DFT results

thiospinel FeIn2S4, AFM, alternating (001) planes
functional: GGA-PBE
D(E) averaged from about 0.4 eV below to about 0.4 eV above E_F: 0.384 states/eV per atom
maximum local spin moment: 3.152 μ_B

Pt5Pd3Si8 [Pm], at 4.5 GPa
functional: GGA-PBE
D(E) averaged from about 0.4 eV below to about 0.4 eV above E_F: 0.247 states/eV per atom

Au1 Cd1 Ga4 [No. 31]
functional: DFT-LDA
remark: doubtful: the average over energy may be far from the value at the Fermi level itself, and can even change the other way
D(E) averaged from about 0.4 eV below to about 0.4 eV above E_F: 0.332 states/eV per atom

Ni2 S1 Te1 [No. 8]
functional: DFT-LDA
D(E) averaged from about 0.4 eV below to about 0.4 eV above E_F: 0.710 states/eV per atom

Co3Ni2Si10 [I4/mmm]
functional: SCAN
D(E) averaged from about 0.4 eV below to about 0.4 eV above E_F: 0.201 states/eV per atom

Cu1 In2 Ni1 [No. 10], fixed NiAuIn2 cell
functional: DFT-LDA
D(E) averaged from about 0.4 eV below to about 0.4 eV above E_F: 0.409 states/eV per atom

Cd3 Hg3 S1 Te5 [No. 47], fixed Pb3Cd3STe5 cell
functional: r²SCAN
remark: doubtful
D(E) averaged from about 0.4 eV below to about 0.4 eV above E_F: 0.390 states/eV per atom

Hf3 Ni2 Si3 [No. 63], +1.5% biaxial strain parallel to (001), zero out-of-plane strain
functional: r²SCAN
D(E) averaged from about 0.4 eV below to about 0.4 eV above E_F: 0.446 states/eV per atom

FeNi2O4 [Fd-3m], -2.25% biaxial strain in the (001) plane
functional: GGA-PBE
remark: doubtful
D(E) averaged from about 0.4 eV below to about 0.4 eV above E_F: 0.741 states/eV per atom

C5 Ge3 Pb2 Si6 [No. 156]
functional: DFT-LDA
D(E) averaged from about 0.4 eV below to about 0.4 eV above E_F: 0.260 states/eV per atom

C1 S1 Tl2 V1 [No. 187], without spin polarization
functional: DFT-LDA
D(E) averaged from about 0.4 eV below to about 0.4 eV above E_F: 0.593 states/eV per atom
relative energy vs. FM start: 0.00 meV per V atom

Pd5 Pt3 Si8 [No. 6]
functional: GGA-PBEsol
D(E) averaged from about 0.4 eV below to about 0.4 eV above E_F: 0.253 states/eV per atom

O3 Ru1 Sr1 [No. 12], +2% biaxial strain parallel to (100)
functional: GGA-PBE
D(E) averaged from about 0.4 eV below to about 0.4 eV above E_F: 0.624 states/eV per atom
E(ε) − E(0): 1.621 meV per atom
mean in-plane stress σ_∥ (positive = tensile): 1.270 GPa

La2CoIn5Ga5 [I-4m2], +1% biaxial strain in the (100) plane, other dimensions held
functional: GGA-PBE
D(E) averaged from about 0.4 eV below to about 0.4 eV above E_F: 0.405 states/eV per atom
E(ε) − E(0): 1.470 meV per atom
mean in-plane stress σ_∥ (positive = tensile): 0.911 GPa

Fe2 In3 S8 Sc1 [No. 166]
functional: PW91
D(E) averaged from about 0.4 eV below to about 0.4 eV above E_F: 0.379 states/eV per atom
DOS spin polarization near E_F: -97.56 %
maximum local spin moment: 3.168 μ_B

Hf5 N6 Zr1 [No. 187], -1% biaxial strain parallel to (0001)
functional: rev-vdW-DF2
D(E) averaged from about 0.4 eV below to about 0.4 eV above E_F: 0.261 states/eV per atom